Q: What does HSE give for Zn$_{2}$InAsTe$_{2}$ in P3m1?
A: The calculated minimum vertical gap between the valence and conduction bands is 1.19 eV and the calculated energy gap including spin-orbit interaction is 0.95 eV.